First-principles data

Within HSE06 on r2SCAN+rVV10 geometries, niobium substituted on the hafnium site at the 180° domain wall on (100) in ferroelectric Pca2_1 HfO2 (tetragonal mode flipped across the wall, polar layers aligned, charge state +1, fractional position (0, 0, 0) in the non-polar parent cell, 1 defect per 51 Å² of wall, O passing through the cation plane as the wall moves) (remark: not checked against measurements) is found to have a ΔE‡ for motion of the undefected domain wall, same area of wall of 0.097 eV. an O-site vacancy defect within a 180° ferroelectric domain wall lying in the (110) plane of tetragonal PbTiO3 (epitaxially strained to SrTiO3 (a and b fixed), charge state q = +2, defect at fractional coordinates (0.5, 0.5, 0) of the non-polar parent cell, one defect per 91 Å² of wall) was studied in r2SCAN+rVV10 (remark: not checked against measurements), where its ΔE‡ for motion of the undefected domain wall, same area of wall equals 0.339 eV.